Ca₃LaRh in C2/m; r2SCAN; interband ε2 (3 eV) 6.4; interband ε2 (5 eV) 3.7
Sc₄CTe₂Se in P2/m; r2SCAN; states at the Fermi level 0.39 per eV per atom
C₁₄H₁₅NO₂ in Aea2; r2SCAN+rVV10; electron mass (along a) 1.6 m_e; electron mass (along c) 2.1 m_e; electron mass (along b) 46 m_e
Y₃Sc₂Al₃ in Immm; r2SCAN; states at the Fermi level 0.65 per eV per atom
Y₂Ru₄Ge₃P in P4mm; r2SCAN; states at the Fermi level 0.43 per eV per atom
V12InAl3 in Pmmm; r2SCAN; plasma frequency 1.81 eV; rms Fermi velocity 1.50 ×10⁵ m/s; resistivity times mean free path 24.6 ×10⁻¹⁶ Ω m²; lowest plasma frequency 1.78 eV; highest plasma frequency 1.86 eV; resistivity times mean free path along best axis 23.7 ×10⁻¹⁶ Ω m²
Lu₅Ge₃O in P6₃/mcm; r2SCAN; theoretical band gap 0.0 eV
Zr₂PdAs₂ in P6₃/mmc; r2SCAN; states at the Fermi level per eV per atom of its element (Zr 4d) 0.28; states at the Fermi level per eV per atom of its element (Pd 4d) 0.042; states at the Fermi level per eV per atom of its element (As 4s) 0.010; states at the Fermi level per eV per atom of its element (As 4p) 0.028
CuSbTeO₆ in P3̄1c; r2SCAN (remark: elastically unstable); density 6.20 g/cm³
C18H22CuN4O8S2 in P-1; r2SCAN+rVV10; hole mass (along [1−10]) 2.8 m_e
Zn₂Cr₃O₈ in P6₃mc; r2SCAN+U; bulk over shear modulus 2.63; longitudinal sound speed 7.05 km/s; transverse sound speed 3.54 km/s; mean sound speed 3.97 km/s; Debye temperature 541 K; minimum lattice thermal conductivity 1.7 W/(m K)
Nb5V2 in I4/mmm; r2SCAN; nearest neighbours (V–V) 2.74 Å; nearest neighbours (Nb–V) 2.77 Å; nearest neighbours (Nb–Nb) 2.84 Å